We ran r2SCAN on Σ3 [1-10] tilt ATGB in fcc Cu with (55-1) and (117) terminating planes (remark: not checked against measurements) and found that its separation work is 3.10 J/m2.
We ran PBE0-D3(BJ) on gaseous RhI3 and found that its singlet–triplet splitting, ET − ES is 11.5 kJ/mol and its energy of the quintet relative to the singlet is 27.5 kJ/mol.
When a surface Hf atom (bonded to 5 O, and to Cl of the adsorbate; 0.9 Å below the adsorbate-free surface's top heavy atom; one of 2 alike) beside reacted TiCl4 (split into Cl3Ti (on Hf and O) and Cl (on Hf)) on clean m-HfO2(001) (0.95 nm⁻² coverage) is calculated with r2SCAN on r2SCAN+rVV10 geometries (remark: the surface is metastable, as it has a lower form; other products may be lower), the ground-state partial charge on Hf from Bader analysis is 2.55 e, the Hf Bader charge (core-hole state, incl. hole charge) is 2.70 e and the peak-to-peak variation of the initial-state hafnium 4f7/2 shift among like atoms is 0.31 eV.
We ran harmonic transition-state theory on rev-vdW-DF2 on the reaction Ta(NH)I5* + H* → Ta(NH)I4* + HI* on N-terminated ε-TaN(10-11) (remark: this method missed its lab check on barriers; the barrier may be far too high, as the path may not begin at the reactant's lowest pose; probably too high; only an estimate, as no saddle converged) and found that its common logarithm of the rate constant of the back reaction in s⁻¹ per site, at 300 °C and unit coverages is -17.0.
We ran HSE06 on B at the As position in CuAu-ordered Ga0.5Al0.5As (atomically ordered alloy) (remark: may be too deep) and found that its E(0/−1) - E_VBM is 0.27 eV, its E_CBM - E(0/−1) is 1.57 eV, its E(−1/−2) - E_VBM is 0.56 eV and its E_CBM - E(−1/−2) is 1.29 eV.
When C on Si's site next to interstitial H in 4H-SiC (P63mc) (4H polytype, charge +1, Cs symmetry, local vibrational mode: the highest of 6, mainly a stretch of C-H) is calculated with RPBE at r2SCAN's lattice, the harmonic vibrational frequency (96-site supercell, single k-point) is 2922 1/cm.
We ran HISS on the F_O defect in a-In-Ga-Zn-O with a cation ratio of In:Ga:Zn = 10:1:1 (at an O site originally bonded to In at 2.08 Å, Zn at 2.09 Å, In at 2.11 Å, In at 2.52 Å, Fermi level at the conduction band minimum, against ½F2 and ½O2) (remark: a learned potential made the glass; not checked against measurements; one site in one model; may include the glass's own relaxation) and found that its formation energy at charge +1 is -1.30 eV.
We ran CCSD(T)//ωB97X-D3(BJ) on the gas-phase dissociative electron attachment e⁻ + CF3OCF3 → CF3OCF2 + F⁻ (parent molecule: bis(trifluoromethyl) ether) (remark: not checked against measurements) and found that its 0 K thermochemical threshold energy is 2.06 eV.
When decomposition of adsorbed CCCHCHCC to adsorbed CCHCHCC and adsorbed atomic carbon on the Mo(110) surface is calculated with harmonic transition-state theory on RPBE//rev-vdW-DF2, the log10 of the forward rate constant in s⁻¹ at 200 °C is 0.4, the log10 of the forward rate constant in s⁻¹ at 300 °C is 2.6, the log10 of the forward rate constant in s⁻¹ at 400 °C is 4.2 and the common logarithm of the rate constant of the back reaction in s⁻¹ per site, at 300 °C and unit coverages is 3.4.
We ran PBE0-D3(BJ)/SMD//B3LYP-D4 on the aqueous cleavage of the Ge-S bond of Ge(OH)3-SGeH3 (a cluster model of sulfur-passivated germanium) by HCl (extra explicit H2O: 3, etchant: 1 mol/L, preassociated, mechanism: associative) (remark: this method missed its lab check) and found that its activation free energy at 25 °C (largest rise from the reactants or any earlier minimum) is 73.4 kJ/mol and its log10 k (Eyring, per bond, k in s⁻¹, 25 °C, 1 M preassociated etchant) is -0.1.
When the reaction SiCl3(NSi2H6)(g) → SiCl3(g) + NSi2H6(g) is calculated with r2SCAN-D4//ωB97X-D3(BJ) (remark: not checked against measurements), the bond cleavage energy at 0 K is 4.56 eV.
When a C atom (in a molecule with no bond to the surface; bonded to 2 H and 2 C; one of 2 alike) of intact adsorbed BuOH on amorphous SiO2 with 4.1 OH per nm² (coverage 0.69 per nm²) is calculated with r2SCAN+rVV10 (remark: one small patch, and a learned potential made the glass; the surface is metastable, as it has a lower form), the shortest C-H bond distance is 1.09 Å, the distance from C to its farthest bonded H neighbor is 1.10 Å, the minimum bond distance r_min(C–C) is 1.52 Å, the length of the longest carbon–carbon bond is 1.53 Å and the vertical offset Δz from the highest non-H atom of the pre-adsorption surface is -1.0 Å.
When antimony-doped GaN, hexagonal BN-like polymorph with planarity enforced, 4.17% cation-site doping (σ = 0, single SQS configuration, Ga46Sb2N48) is calculated with HSE06 on r2SCAN+rVV10 geometries (remark: not checked against measurements), the VBM position with the wurtzite VBM as zero, anion-aligned is 0.29 eV and the LUMO level relative to the wurtzite phase's LUMO, aligned at the anions is -0.12 eV.
When a Ga atom (in C2H6Ga; bonded to 2 C, and to 2 O of the surface) of the adsorbed product of the step O-H* + GaMe3 → O-GaMe2* + CH4 on hydroxylated β-Ga2O3(010), with 5.8 terminal OH and 5.8 bridging OH per nm² (coverage 0.73 per nm²) is calculated with HSE06 ΔSCF on r2SCAN+rVV10 geometries (remark: not checked against measurements; the product may have lower forms), the Ga 2p3/2 XPS chemical shift vs. Ga bonded to 3 C in gas-phase TMGa is -0.86 eV.
We ran B3LYP-D4/C-PCM on the third transition state in the aqueous cleavage of the Si-O bond of Si(OH)3-OHf(OH)3 (a cluster model of a silicate of Hf) by HF (3 further explicit waters, etchant at 1 mol/L, associative path; at this point: Si-O breaks) and found that its interatomic distance r(Si-O) for the bond to the departing group is 2.569 Å and its magnitude of the imaginary vibrational frequency is 79 1/cm.
When the gas-phase dissociation WF5(NHMe)⁻ → WF4(NHMe) + F⁻ is calculated with ωB97M-V//ωB97X-D3(BJ) (remark: not checked against measurements), the reaction energy for dissociation at 0 K is 3.66 eV.